Calculated properties

compound; case; theory; remark; molecular adsorption energy (negative if bound) [eV]
clean TiN (100) facet; isopropanol adsorbed, 1.16 nm² of surface per supercell; r²SCAN+rVV10; "not checked against measurements; its electronic state is in doubt"; -0.95
amorphous SiO2 with 4.1 OH per nm²; "tetrakis(dimethylamido)hafnium adsorbed on a full inhibitor layer of butyl(dimethylamino)dimethylsilane (bound by SiMe2(nBu)(NMe2) + H* → SiC6H15* + C2H7N; 2.1 per nm²), less one molecule per cell,, 1.45 nm² cell"; ωB97M-V//r²SCAN+rVV10; "not checked against measurements; one patch of a glass that a learned potential made; the slab has a lower form"; -1.15
amorphous Al2O3 with 7.2 OH per nm²; "Mo(CO)6 adsorbed on a full inhibitor layer of 1,2,4-triazole (bound by triazole + OH* → C2H2N3* + H2O; 2.7 per nm²), less one molecule per cell,, 1.11 nm² cell"; optB88-vdW//r²SCAN+rVV10; "not checked against measurements; one patch of a glass that a learned potential made; the slab has a lower form"; -0.76
bare Mo(110) surface; "MoO2Cl2 adsorbed on a full inhibitor layer of aniline (bound by aniline → C6H6N* + ½ H2; 2.6 per nm²), less one molecule per cell,, 1.54 nm² of surface per supercell"; rev-vdW-DF2//r²SCAN+rVV10; not checked against measurements; -5.10
bare W(110) surface; "H2O adsorbed on a full inhibitor layer of 3-hexyne (bound by hexyne → C6H9* + ½ H2; 3.4 per nm²), 1.48 nm² of surface per supercell"; rev-vdW-DF2//r²SCAN+rVV10; r2SCAN+rVV10 missed its lab check on layers' densities and losses; -0.28
amorphous Si3N4 with 4.3×10¹⁴ cm⁻² NH2 and 4.3×10¹⁴ cm⁻² NH; "tetrakis(tert-butoxo)hafnium adsorbed on a full inhibitor layer of acetic acid (bound by AcOH + NH2* → C2H3O2* + NH3; 4.3 per nm²), less one molecule per cell,, 1.16 nm² of surface per supercell"; HSE06-D3(BJ)//r²SCAN+rVV10; "not checked against measurements; crowded by its periodic images; one patch of a glass that a learned potential made; the slab has a lower form"; -1.24
bare Cu(111) surface; "tetrakis(dimethylamido)hafnium adsorbed on a full inhibitor layer of pyridine (bound by pyridine → C5H4N* + ½ H2; 4.7 per nm²), 1.48 nm² of surface per supercell"; rev-vdW-DF2//r²SCAN+rVV10; not checked against measurements; -0.55
bare Ru(0001) surface; "tricarbonyl(trimethylenemethane)ruthenium adsorbed on a full inhibitor layer of methanesulfonic acid (bound by MeSO3H → CH3SO3* + ½ H2; 5.7 per nm²), 1.57 nm² of surface per supercell"; optB88-vdW//r²SCAN+rVV10; not checked against measurements; -0.52
amorphous TiO2 with 4.1 OH/nm²; "HfCl4 adsorbed on a full inhibitor layer of acetic acid (bound by AcOH + OH* → C2H3O2* + H2O; 4.1 per nm²), less one molecule per cell,, 1.46 nm² of surface per supercell"; r²SCAN+rVV10; "not checked against measurements; one patch of a glass that a learned potential made"; -1.19
amorphous HfO2 with 6.7 OH per nm²; "methoxo(methyl)bis(methylcyclopentadienyl)hafnium adsorbed on a full inhibitor layer of (dimethylamino)trimethylsilane (bound by SiMe3(NMe2) + H* → SiC3H9* + C2H7N; 2.5 per nm²), less one molecule per cell,, 1.19 nm² cell"; r²SCAN+rVV10; "not checked against measurements; one patch of a glass that a learned potential made"; -1.13
a-WO3 surface (4.1 OH nm⁻²) representing the native oxide of tungsten; "MoO2Cl2 adsorbed on a full inhibitor layer of (dimethylamino)trimethylsilane (bound by SiMe3(NMe2) + H* → SiC3H9* + C2H7N; 2.7 per nm²), 1.46 nm² of surface per supercell"; HSE06-D3(BJ)//r²SCAN+rVV10; "not checked against measurements; one patch of a glass that a learned potential made"; -0.56